Computed values

At the r2SCAN+rVV10 level, In8AlGaAs10 [Pm] (remark: doubtful: the gap is so narrow that the bands may be inverted) shows a conduction-band effective mass of 0.02 m_e.

According to DFT-PBEsol, a Zn substitutional on Ga in YScGaN3 [P3m1, #156] (1 in 4) has a lattice constant a of 3.247 angstrom, a cell parameter along the c axis of 7.658 angstrom, an average bond length at the dopant site (6 nearest neighbors) of 2.251 angstrom and an atomic volume change ΔΩ/Ω_0 of 0.470 %.